First-principles data

r²SCAN+rVV10 gives Sn3SeS2 in Immm an ε2^inter(0.5 eV) of 20, an ε2^inter(0.75 eV) of 16, an ε2^inter(1 eV) of 17, an ε2^inter(1.25 eV) of 21, an ε2^inter(1.5 eV) of 23 and an ε2^inter(2 eV) of 33. r2SCAN meta-GGA gives PtSb3Zr5 in P63/mcm, hexagonal an ε2^inter(3 eV) of 13 and an ε2^inter(5 eV) of 14. r2SCAN meta-GGA predicts that YHf3Rh4 in R-3m has an ε2^inter(0.5 eV) of 67, an ε2^inter(0.75 eV) of 65, an ε2^inter(1 eV) of 39, an ε2^inter(1.25 eV) of 27, an ε2^inter(1.5 eV) of 23 and an ε2^inter(2 eV) of 16. r2SCAN meta-GGA gives Ni2Rh in Immm, orthorhombic an ε2^inter(3 eV) of 13 and an ε2^inter(5 eV) of 4.7.